Calculated properties

formula, space group, functional, DOS within ~0.2 eV of EF [states/eV per atom]
CoZr2, #140, MS-B86bl, 1.113